DFT results

Task: estimate the DFT (PBEsol) result for K4Pt2SeS3 [C2].
Answer: calculated energy band gap 1.06 eV

Task: estimate the DFT (LDA) result for SrCaZr$_2$N$_4$ [P4mm].
Answer: calculated energy band gap 1.24 eV

Task: estimate the DFT (r2SCAN) result for Sn$_2$Cd$_3$SSe$_4$ [R3m].
Answer: calculated energy band gap 0.00 eV

Task: estimate the hybrid DFT (HSE06) result for ReAg$_8$ [I4/mmm].
Answer: calculated energy band gap 0.00 eV